Pt1 S6 V2, W replacing vanadium (W(V)) in a sheet, substituted fraction x = 1/6 by r2SCAN -> mean density of states in a window of roughly ±0.4 eV centred on E_F 0.255 states/eV per atom
As3 Se4, Sb replacing As (SbAs) (site 1 of 2) in a sheet, substituted fraction x = 1/12 by PBEsol (remark: doubtful) -> mean density of states in a window of roughly ±0.4 eV centred on E_F 0.364 states/eV per atom
Ba2 Bi5 Ga1 (space group I4mm), Pb replacing Bi (PbBi) (12-fold site), substituted fraction x = 1/20 by HSE06 (remark: doubtful) -> mean density of states in a window of roughly ±0.4 eV centred on E_F 0.411 states/eV per atom
Al1 V15 (space group Pm-3m), neutral vacant vanadium site (Va(V)) (site 3 of 4), calculated in a cell of 32 atoms by HSE06 -> mean density of states in a window of roughly ±0.4 eV centred on E_F 0.942 states/eV per atom
Au1 In7 Sr2 (space group Cmm2) by r2SCAN -> mean density of states in a window of roughly ±0.4 eV centred on E_F 0.286 states/eV per atom
Nb1 S8 Ta1 W2 (space group P-6m2), Cl replacing S (ClS) (site 2 of 4), substituted fraction x = 1/24 by optB88-vdW -> mean density of states in a window of roughly ±0.4 eV centred on E_F 0.434 states/eV per atom
Au1 Ga2 Se4 (space group P-42m) by r2SCAN -> mean density of states in a window of roughly ±0.4 eV centred on E_F 0.442 states/eV per atom
As1 Ir1 O1 Y1 (space group P4/nmm), Pt replacing Ir (PtIr), substituted fraction x = 1/8 by PBEsol -> mean density of states in a window of roughly ±0.4 eV centred on E_F 0.341 states/eV per atom
Sc8PdCu2 (space group C2/m) by HSE06 -> mean density of states in a window of roughly ±0.4 eV centred on E_F 0.609 states/eV per atom
Ag7 Ba2 Mg1 (space group P-4m2), neutral antisite Mg on the Ba sublattice (MgBa), calculated in a cell of 30 atoms by PBEsol -> mean density of states in a window of roughly ±0.4 eV centred on E_F 0.406 states/eV per atom
C15 NbCo2 (space group Fd-3m) by rev-vdW-DF2 -> mean density of states in a window of roughly ±0.4 eV centred on E_F 1.548 states/eV per atom
Ca1 O6 Ru1 Sr2 (space group Fm-3m) by HSEsol (remark: not the ground state) -> mean density of states in a window of roughly ±0.4 eV centred on E_F 0.259 states/eV per atom, spin polarization near the Fermi level 99.69 %, highest spin moment of any atom 1.255 μB